Simulation summary

Q: What does vdW-DF-C09 give for a neutral missing Cl atom in Y3O4Cl [Cmcm, orthorhombic] (32-atom host supercell, chemical potentials taken from the elemental phases) (remark: doubtful: it includes the strain energy of another functional's geometry)?
A: The formation energy E_f is 5.4 eV.

Q: What does r2SCAN meta-GGA give for the (111) Nb surface [Fd-3m, cubic] (15.4 Å thick film)?
A: The surface energy σ is 2.5 J m⁻².
In the lab, Nb (Im-3m) shows a mean surface energy of 2.1 J/m² (high temperature, near melting point).

Task: estimate the HSE06 hybrid DFT result for the (100) ordered CdS0.2Te0.8 surface [Imm2, orthorhombic] (6.7 Å thick film).
Answer: calculated smallest valence-to-conduction band gap at the same k-point 2.312 eV

Q: What does DFT-LDA give for vanadium tungsten oxide (V6WO12) [R-3, rhombohedral]?
A: The DOS within ~0.4 eV of EF is 0.669 states/eV per atom, the near-EF spin polarization is 77.45 % and the maximum site-projected spin moment is 1.765 Bohr magnetons.

Task: estimate the PBEsol+DMFT result for a neutral F vacancy (site 1 of 3) in MgSnFeF6 [C2] (27-atom cell).
Answer: largest screened d-shell local moment in the paramagnetic phase 3.919 Bohr magnetons and highest instantaneous on-site magnetic moment of the d electrons 3.930 Bohr magnetons

Task: estimate the r2SCAN meta-GGA result for Ir2CuO6 [P42/mnm].
Answer: mean atomic volume 10 Å3/atom

Q: What does r²SCAN+rVV10 give for molybdenum vanadium rhenium telluride (Mo2VReTe8) [Imm2, orthorhombic]?
A: The a is 3.529 Å, the cell parameter along the b axis is 28.23 Å and the unit cell dimension c is 6.127 Å.

Task: estimate the DFT (PBEsol) result for tin germanide (Sn2Ge5) [Cm, monoclinic].
Answer: DOS within ~0.4 eV of EF 0.092 states/eV per atom